Calculated properties

According to DFT-r2SCAN, the (010) surface of In2Ga3N3As2 in Cm (7.2 Å film) has a surface energy of 0.65 J/m².
At the PBEsol+SOC level, the Os2PuSi2(100) surface in I4/mmm, no. 139 (4.1 Å thin film) shows a surface energy of 2.43 J/m².
According to DFT (LDA), the Ge5Si4C(11-20) surface in R3m, no. 160 (3.8 Å thin film) (remark: doubtful: it includes the strain energy of another functional's geometry) has a surface energy of 0.84 J/m².
At the PET-OMat-S (machine-learned potential) level, the Zn2CaSrSi2(11-20) surface in P-3m1, no. 164 (8.4 Å thin film) shows a surface energy of 0.93 J/m².